Q: What does harmonic transition-state theory on RPBE//rev-vdW-DF2 give for the step in which adsorbed CH2CHCH2 and adsorbed O react to give adsorbed CH2CCH2 and adsorbed OH on Ru(0001)?
A: The log10 of the site-normalized forward rate constant in s⁻¹ at unit coverages, 200 °C is -1.4, the log10 of the site-normalized forward rate constant in s⁻¹ at unit coverages, 300 °C is 1.2, the log10 of the site-normalized forward rate constant in s⁻¹ at unit coverages, 400 °C is 3.0 and the common logarithm of the rate constant of the back reaction in s⁻¹ per site, at 300 °C and unit coverages is 5.2.

Task: estimate the harmonic transition-state theory on RPBE//rev-vdW-DF2 result for the step in which adsorbed N2H4 and adsorbed Cl react to give adsorbed NH2NH and adsorbed HCl on Mo(111) (remark: freeing the products takes more than this barrier; a reactant or product has no intact minimum).
Answer: log10 of the site-normalized forward rate constant in s⁻¹ at unit coverages, 200 °C 0.6, log10 of the site-normalized forward rate constant in s⁻¹ at unit coverages, 300 °C 2.9 and log10 of the site-normalized forward rate constant in s⁻¹ at unit coverages, 400 °C 4.5